YBiS3 (space group No. 12) by DFT (r2SCAN) => magnetization M 0.00 μ_B/atom
chalcopyrite copper aluminum disulfide (space group No. 122) by hybrid DFT (HSE06) => calculated smallest direct band-gap energy Eg,dir 3.16 eV; vs expt.: band gap = 3.49 eV (chalcopyrite)
cubic PbZrO3 (space group Pm-3m) by DFT (r2SCAN) => bulk modulus 171 GPa; vs expt.: PbZrO3 (orthorhombic (I), Pbam): bulk modulus = 154 GPa (K0' fixed at 4, Birch-Murnaghan fit, X-ray diffraction)
MnCo2CuInSi (space group No. 99) by DFT (r2SCAN) (remark: the magnetic order is undecided) => magnetization M 0.84 μ_B/atom
Cu4ZnO3 (space group No. 5) by DFT (r2SCAN) => D_calc 6.06 g/cm³, energy above the convex hull of competing phases 124 meV/atom, atomization energy per atom 3.87 eV per atom
Ag5Au3Si2 (space group P21/m) by DFT (r2SCAN) => D_calc 10.97 g/cm³, energy above the convex hull of competing phases 33 meV/atom, atomization energy per atom 3.42 eV per atom, density of states at the Fermi energy 0.23 per eV per atom
ScSn3Bi5 (space group No. 156) by r²SCAN+rVV10 => mean atomic volume 33.3 Å3/atom
YCu3O6 (space group C2/m) by DFT (r2SCAN) => magnetization M 0.00 μ_B/atom
Cr3SiTe3 (space group No. 166) by DFT (r2SCAN) => bulk modulus 47 GPa
Mn3GaC (space group No. 221) by DFT (r2SCAN) => bulk modulus 115 GPa
tungsten disilicide (101) surface (space group No. 62) by DFT (r2SCAN) => work function Φ 4.50 eV; vs expt.: WSi2 (I4/mmm): work function = 4.7 eV (300 K)
NiMnCr2O6 (space group No. 146) by r²SCAN+U => G-modulus 120 GPa, elastic modulus 306 GPa